formula, case, functional, remark, E_ads (negative for stable adsorption) [eV]
SiH3 adsorbed on α-cristobalite SiO2(101) with 2.4 OSiMe3 and 2.4 OH per nm², "coverage 0.61 per nm², intact", rev-vdW-DF2//r2SCAN+rVV10, "not checked against measurements; distant slab atoms move, so it may depend on the cell's size; one of several forms of this termination; at best metastable, as a reacted form is lower in r2SCAN+rVV10", -0.16
"acetone adsorbed on Si(100)-(2×1), with one Cl on each dimer atom", "undissociated, 0.85 molecules/nm²", RPBE-D3//r2SCAN+rVV10, "not checked against measurements; at best metastable, as a reacted form is lower in r2SCAN+rVV10", -0.24
Hf(NEtMe)4 adsorbed on bare α-Al2O3(0001), "undissociated, 0.73 molecules/nm²", rev-vdW-DF2//r2SCAN+rVV10, not checked against measurements, -5.40
"MoO₂Cl₂ adsorbate on a fluorinated m-HfO₂(1̄11) slab, 18.3 F atoms/nm²", "undissociated, 0.76 molecules/nm²", RPA+rSE@PBEsol//r2SCAN+rVV10, "not checked against measurements; the surface is metastable, as it has a lower form; a bond of the surface opens", -1.14